DFT results

When a surface Ru atom (bonded to 9 Ru, and to N of the adsorbate; 1.2 Å below the adsorbate-free surface's top heavy atom) beside reacted NF3 (split into FN (on Ru) and 2 × F (on Ru)) on Ru(0001), with a quarter layer of O in hcp hollows (2×2) (coverage 0.99 per nm²) is calculated with r2SCAN+rVV10 (remark: other products may be lower), the d_min(Ru–Ru) is 2.59 Å, the longest Ru–Ru bond length is 2.72 Å and the Ru–N(ads) bond length is 1.97 Å.